First-principles data

RPBE + dilute-defect thermodynamics predicts that Al5W in P6322 (0.2 at.% excess W) (remark: the same calculation in r2SCAN missed its lab check on diffusion in compounds; a lower path may exist; may depend on the cell's size) has an effective activation energy of W interstitial diffusion along the c axis at 300 °C (formation + migration) of 5.41 eV.